Calculated properties

Al2AsN (space group P4/mmm) | r2SCAN meta-GGA | lowest optical phonon at the zone centre (negative if imaginary): -338.0 cm⁻¹
CSi2N4 (space group P21/m) | PET-OMAD-S (machine-learned potential) | lowest optical phonon at the zone centre (negative if imaginary): 126.5 cm⁻¹